compound, space group, case, functional, remark, result, experimental value
ordered PdIn₀.₅Al₀.₅, P2₁, -, DFT-LDA, -, volume 15.5 Å³ per atom, -
Yb2Th3, P-3m1, (10-11) surface, r2SCAN+rVV10, -, surface energy 1.13 J/m², -
"NV defect in diamond (charge state −1, back Si, 0.53% C-13, 10% Si-29) with strain components (+0.1, +0.1, 0) in percent", -, -, "PBE (216 sites) and PyCCE", -, contact coupling a of ¹³C at C1 129 MHz; nuclear memories per centre 0.278; Ramsey time T2* 3.58 µs; Hahn-echo time T2 1.83 ms, -
orthorhombic tantalum(V) nitride, -, compare: mixture, RPBE against the same mixture, -, energy in RPBE above the mixture of its competing phases -118 meV per atom, -
"ZnO, doped with 10^15 cm⁻³ Li, grown at 800 °C with anion share 1 and 10^0 bar of hydrogen", -, -, r2SCAN, "hydrogen from H2 or its compound with the anion, whichever gives it the lower chemical potential", Fermi level at 300 K 0.291 eV; acceptor level 0.234 eV; log10 of the solubility per cm³ 20.65; supersaturation -1.77 eV, -
ZrMoRu₂, I4/mmm, (101) facet, r2SCAN+rVV10, -, work function 3.37 eV, -
titanium diarsenide, Pnnm, -, r2SCAN meta-GGA, -, density 6.36 g/cm³; energy above competing phases 11 meV/atom; cohesive energy 4.17 eV/atom; states at Fermi level 0.18 per eV per atom, -
Sr₂PbHf₂O₇, I4/mmm, -, HSE06 hybrid DFT, -, calculated band gap 4.58 eV, -
diindium pentatelluride(I), -, -, r2SCAN+rVV10, -, magnetic moment 0.00 μB per atom, -
K₃GaO₃, C2/m, -, r2SCAN meta-GGA, -, magnetic moment 0.00 μB per atom, -
Ba2Pd2In, Fdd2, -, r2SCAN meta-GGA, -, calculated band gap 0.00 eV, -
Ti2Ge3Se, Cmcm, -, r2SCAN meta-GGA, -, calculated band gap 0.00 eV, -
HF with O=C(O)C(F)(F)C(F)F at 300 °C and 15000 Pa, -, -, PBE-D3, "the pressure is the additive's, beside 1,000 Pa of HF", helper's saddle energy on nitride -0.60 eV; helper's share of the nitride's rate 0.31; helper's saddle energy on oxide 0.02 eV; log10 of the nitride's etch rate in nm/min -0.04; log10 of the selectivity for nitride 2.66, -
UTiO₅, P222₁, (001) facet, r2SCAN+rVV10, -, surface energy 0.90 J/m², -
NiPdAl₂, Fm-3m, -, DFT (PBE), -, volume 13.4 Å³ per atom, -
KNO2, P21/c, -, r2SCAN+rVV10, -, density 2.31 g/cm³; cohesive energy 3.88 eV/atom, "KNO2 (monoclinic, Cm): density = 1.915 g/cm³"
Pb₄PtZr₃O₁₂, R3c, K_Pb defect, "the study of a defect (r2SCAN, against HSE06's band edges, with one trapped carrier's self-interaction removed)", -, "defect's formation energy in mid-gap, under the growth that favours it -0.69 eV; peak of the defect's emission 2.33 eV; defect's classical barrier to capture 2.38 eV", -
Mg(CN)₂, P-43m, -, r2SCAN meta-GGA, -, magnetic moment 0.00 μB per atom, -
Zn₃AsI₃, Pm, -, HSE06 hybrid DFT, -, calculated least direct gap 2.44 eV, -
W₅B₂, Cmmm, (061) facet, r2SCAN meta-GGA, -, surface energy 3.20 J/m², -
Li₂LaGaSe₄, I-42m, -, r2SCAN+rVV10, -, magnetic moment 0.00 μB per atom, -
AlVO4, Cmcm, -, "G₀W₀@r2SCAN, before the exciton", -, "calculated band gap by G0W0, before the exciton 5.53 eV", -
Ti₄Nb₃Al₉, P4/mmm, -, r2SCAN meta-GGA, -, density 4.57 g/cm³; energy above competing phases 48 meV/atom; cohesive energy 4.80 eV/atom; states at Fermi level 0.60 per eV per atom, -
La₂Pt₂O₇, Fd-3m, -, DFT-LDA, -, volume 12.8 Å³ per atom, -